First-principles data

monoclinic MoO₂(101̄) on MgPdF₆(011̄2) / r2SCAN+rVV10 / shortest interatomic distance across the interface: 1.86 angstrom / interfacial dipole: -1.70 eV